Q: What does one-shot HSE06 on r2SCAN+rVV10 orbitals and geometries give for an isolated slab with 8 metal-atom layers built from bulk P42/nmc ZrO$_{2}$ in the (112) orientation (indexed on a 3.6 × 3.6 × 5.2 Å cell, with 1 NH3 taken up on each face per 37 Å² cell) (remark: not checked against measurements; it may have no barrier to the lower form; sensitive to the arrangement of H; only metastable; the k-mesh can miss a band edge)?
A: The ionization energy (IE) on the side with the higher vacuum energy is 6.76 eV, the ionization potential (IP) at the face with the lower vacuum level is 6.63 eV, the E$_{EA}$ on the high-vacuum-level side of the film is 2.10 eV, the electron affinity χ at the face with the lower vacuum level is 1.96 eV and the computed electronic band gap (counting any surface states) is 4.67 eV.

Task: estimate the HSE06 on r2SCAN+rVV10 geometries result for a Pca2_1 HfO$_{2}$ (011) slab in vacuum (8 cation layers) (polar axis c, with 1 × (Cl⁻ added on the positive face and H⁺ added on the negative face) per 37 Å² cell) (remark: not checked against measurements; sensitive to the arrangement of H; the k-mesh can miss a band edge).
Answer: ionisation energy of the positively polarised face 9.07 eV, IE of the P⁻ face 6.18 eV, electron affinity (EA) on the face with positive polarisation charge 4.19 eV, P− surface electron affinity 1.31 eV and computed electronic band gap (counting any surface states) 4.87 eV

Q: What does one-shot HSE06 on r2SCAN+rVV10 orbitals and geometries give for a vacuum-separated Hf$_{0.5}$Zr$_{0.5}$O$_{2}$ (011) slab containing 5 cation layers and constructed from the monoclinic structure (space group P21/c) (Hf and Zr in alternate planes, bare) (remark: this method missed its lab check; the k-mesh can miss a band edge)?
A: The IP (bulk VBM, higher-vacuum-level side) is 7.48 eV and the bulk-based ionization potential (IP) of the surface with lower E$_{vac}$ is 7.08 eV.

Q: What does HSE06 on r2SCAN+rVV10 geometries give for a free-standing (110) film of 3 cation layers cut from zinc blende (F-43m) GaN (indexed on a 4.5 × 4.5 × 4.5 Å cell, bare) (remark: not checked against measurements; the k-mesh can miss a band edge)?
A: The VBM depth below the mean vacuum level of the two faces is 6.21 eV, the depth of the conduction band minimum below the vacuum level, averaged over both faces is 3.83 eV and the computed electronic band gap (counting any surface states) is 2.38 eV.

Task: estimate the one-shot HSE06 on r2SCAN+rVV10 orbitals and geometries result for a Pca2_1 HfO$_{2}$ (001) slab in vacuum (6 cation layers) (polar axis c, 1×2 cell, with 2 × (OH⁻ added on the positive face and H⁺ added on the negative face), doped with 1 Al for Hf and 1 interstitial H per 52 Å² cell, dopants in the middle layers) (remark: not checked against measurements; sensitive to the arrangement of H; the k-mesh can miss a band edge).
Answer: ionisation energy of the positively polarised face 7.73 eV, IE of the P⁻ face 6.57 eV, electron affinity (EA) on the face with positive polarisation charge 2.48 eV, P− surface electron affinity 1.32 eV and computed electronic band gap (counting any surface states) 5.25 eV

Task: estimate the one-shot HSE06 on r2SCAN+rVV10 orbitals and geometries result for an unsupported ultrathin film of alpha-phase Al$_{2}$O$_{3}$ (corundum, R$\bar{3}$c) consisting of 7 cation layers parallel to (0001) (indexed on a 4.8 × 4.8 × 13.0 Å cell, 2×2 cell, bare) (remark: not checked against measurements; the k-mesh can miss a band edge).
Answer: VBM depth below the mean vacuum level of the two faces 7.47 eV, depth of the conduction band minimum below the vacuum level, averaged over both faces 1.19 eV and computed electronic band gap (counting any surface states) 6.28 eV

Task: estimate the r2SCAN+rVV10 result for an unsupported slab model of β-Ga$_{2}$O$_{3}$($\bar{2}$01) built from 6 cation layers of the C2/m crystal (indexed on a 12.2 × 3.0 × 5.8 Å cell, 2×1 cell, with 2 HF taken up on each face per 45 Å² cell) (remark: not checked against measurements; sensitive to the arrangement of H; the k-mesh can miss a band edge).
Answer: VBM depth below the mean vacuum level of the two faces 7.11 eV, depth of the conduction band minimum below the vacuum level, averaged over both faces 3.86 eV and computed electronic band gap (counting any surface states) 3.25 eV

Q: What does r2SCAN+rVV10 give for a substrate-free film of 6 cation layers cut parallel to (0001) from a wurtzite-type AlN crystal (P63mc) (2×2 cell, with 2 × (Cl⁻ added on the positive face and H⁺ added on the negative face) per 33 Å² cell) (remark: the same calculation in HSE06 missed its lab check; sensitive to the arrangement of H; the k-mesh can miss a band edge)?
A: The IP (bulk VBM, P⁺ surface) is 6.26 eV and the ionization energy from the bulk VBM at the negative polar surface is 7.35 eV.